trigonal HfTa2Nb3C6 in #156, Ge_C (site 5 of 6), 1 of 24 replaced by BEEF-vdW → density of states N(E) averaged over approximately EF ± 0.4 eV 0.318 states/eV per atom
monoclinic Ge3S2I2 in #12 by r²SCAN → directional harmonic mean hole mass ⟨1/mh*⟩⁻¹ 0.166 mₑ
orthorhombic Sc5Si2Te2 in #64 by HSE12 → density of states N(E) averaged over approximately EF ± 0.4 eV 0.582 states/eV per atom
tetragonal GeSi3(110) surface in #122, slab thickness 11.6 Å, H-passivated by r²SCAN → VBM depth below vacuum 4.7 eV
monoclinic Ba5Sb4 in #14, K_Ba (site 1 of 3), 1 of 20 replaced by HSE (remark: doubtful: it includes the strain energy of another functional's geometry) → substitution energy E_sub 1.6 eV
CoPtCuAl5 in P4mm, (110) surface, 8.0 Å film by r²SCAN → mean nearest-neighbour (NN) spacing 2.547 angstrom, extent of the slab's atomic coordinates along the surface normal 6.426 angstrom, separation of the closest pair of atoms 2.412 angstrom
tetragonal Pd9ZnBi2 in #123, Pd_Bi^{0}, 24 atoms/cell by rMS-RPBEl → density of states N(E) averaged over approximately EF ± 0.4 eV 0.791 states/eV per atom
orthorhombic BaGa2Si2(100) surface in #63, 6.4 Å thick film by r²SCAN → mean nearest-neighbour (NN) spacing 2.610 angstrom, extent of the slab's atomic coordinates along the surface normal 4.574 angstrom, separation of the closest pair of atoms 2.400 angstrom
Ti3NbGe5Si3 in P2, Cu substituting for Ge (next to 4 Ge, 1 Nb, 5 Si and 4 Ti), 1 in 15 by HSE → substitution energy E_sub 0.9 eV
cubic perovskite TlMnCl3, v_Cl^{0}, 30-atom cell, chemical potentials of the pure elements by r²SCAN → E_form 4.3 eV
tetragonal LaZnRhGe2(100) surface in #119, 8.3 Å thick film by GGA-PBEsol → density of states N(E) averaged over approximately EF ± 0.2 eV 0.596 states/eV per atom
cabriite (Pd2CuSn) by MS1 (remark: doubtful: it includes the strain energy of another functional's geometry) → ΔEf -0.4 eV per atom
hexagonal Nb2V3Fe(10-10) surface in #194, 12.9 Å thick film by OFR2 (remark: doubtful: it includes the strain energy of another functional's geometry) → E_surf 2.9 J m-2
Cu3N in Pm-3m, Cr substituting for Cu, 8.33% Cr by PBEsol+DMFT → max. long-lived d moment (PM state) 4.506 μB, maximum equal-time d-shell moment 4.564 μB
LaPt in Cmcm, neutral Pt vacancy, 24-atom cell, La-rich by OFR2 (remark: doubtful: it includes the strain energy of another functional's geometry) → E_form -0.1 eV
tetragonal ScAsTe in #129, Si_As, 1 of 8 replaced by r²SCAN (remark: doubtful) → substitution energy E_sub 0.7 eV
tetragonal Ta5Mo4(101) surface in #139, 12.1 Å thick film by HSE → density of states N(E) averaged over approximately EF ± 0.2 eV 0.631 states/eV per atom
trigonal Cd3ZnS2Te2(11-20) surface in #156, 8.5 Å thick film by r²SCAN → E_surf 0.3 J m-2
hexagonal Mg2RhGa in #194, Al_Ga, 1 of 8 replaced by HSE → density of states N(E) averaged over approximately EF ± 0.4 eV 0.449 states/eV per atom
CaF2 in Fm-3m, (311) surface, 8.2 Å film by HSEsol → calculated E_gap 7.4 eV; vs experiment: bulk CaF2 (fluorite, Fm-3m): band gap = 12.0 eV
GeTe2 in C2/c, (001) surface, 14.4 Å film by HSE → calculated minimum direct band gap 1.194 eV
tetragonal Au2Cu2SnSb(100) surface in #107, 4.2 Å thick film by HSE → calculated E_gap 0.0 eV
monoclinic Cd2Zn4S2TeSe3 in #5 by r²SCAN → formation energy referenced to the C222 phases of CdZn2STe2 and CdZn2SSe2 9.392 meV per atom
TaSi2 in P3212, Sb substituting for Ta, 1 in 9 by vdW-DF3-opt2 → density of states N(E) averaged over approximately EF ± 0.4 eV 0.312 states/eV per atom
monoclinic Au8In3 in #12, Ag_In (next to 11 Au and 1 In), 1 of 9 replaced by r²SCAN → unit-cell edge length a 9.430 angstrom, cell parameter along the b axis 4.200 angstrom, lattice constant c 10.52 angstrom, average of the 12 shortest interatomic distances from the doping site 2.953 angstrom, atomic volume change ΔΩ/Ω0 -0.753 %
monoclinic AlInSe5 in #9 by rev-vdW-DF2 → ΔEf -0.5 eV per atom
PdAgSn4 in P4/mmm, (101) surface, 7.6 Å film by GGA-PBEsol (remark: doubtful) → density of states N(E) averaged over approximately EF ± 0.2 eV 0.379 states/eV per atom
monoclinic In4AlP3As2 in #8, Ge_As, 1 of 6 replaced by r2SCAN+SOC (remark: doubtful) → substitution energy E_sub 1.7 eV
rhombohedral ScPdCu3Ni in #160 by HSE → density of states N(E) averaged over approximately EF ± 0.4 eV 0.324 states/eV per atom
tetragonal Ta3Te2 in #139 by r2SCAN+D3(BJ) → average volume per atom 22 Å³/atom
Ir2IBr5 in P1 by RS-DDH+SOC → calculated E_gap 2.7 eV
trigonal RuIr(10-10) surface in #164, 7.0 Å thick film by GGA-PBEsol → density of states N(E) averaged over approximately EF ± 0.2 eV 1.210 states/eV per atom